{"formula": "CdHgTe2", "sg": "I-42d", "case": "Pb substituting for Cd, 1 in 8", "xc": "DFT-r2SCAN", "lattice constant a [Å]": 6.643, "lattice constant c [Å]": 13.12, "mean distance from the doped site to its 4 nearest neighbours [Å]": 3.088, "change in volume per atom [%]": 2.136}
{"formula": "cubic zirconium nitride(001) surface", "case": "9.1 Å thick film", "xc": "SevenNet-l3i5 (machine-learned potential)", "surface energy [J/m²]": 1.17}
{"formula": "NaRhS2", "sg": "#164", "xc": "MACE-MPA-0 (machine-learned potential)", "lowest optical phonon at the zone centre (negative if imaginary) [cm⁻¹]": 101.0}
{"formula": "MgNbRuAl", "sg": "#216", "xc": "DFT-r2SCAN", "energy of formation [eV per atom]": -0.38}
{"formula": "Mn2Co3Ni3", "sg": "#99", "xc": "PBEsol+DMFT", "largest lasting moment of a d shell in the paramagnet [μB]": 3.067, "largest instantaneous moment of a d shell [μB]": 3.351}
{"formula": "Pb4CdS5", "sg": "#79", "case": "Ag substitutional on Cd (Ag_Cd), substituted fraction x = 1/4", "xc": "SCAN+rVV10", "calculated widest gap near the Fermi level [eV]": 1.041, "calculated gap between filled and empty levels [eV]": 0.000}
{"formula": "BaSrPdAl(11-20) surface", "sg": "#160", "case": "8.8 Å thick film", "xc": "r²SCAN+D3(BJ)", "surface energy [J/m²]": 0.65}
{"formula": "Cs4Re6Se13", "sg": "#15", "case": "Os substitutional on Re (Os_Re) (site 2 of 3), substituted fraction x = 1/12", "xc": "SCAN", "remark": "doubtful: it includes the strain energy of another functional's geometry", "substitution energy [eV]": 1.23}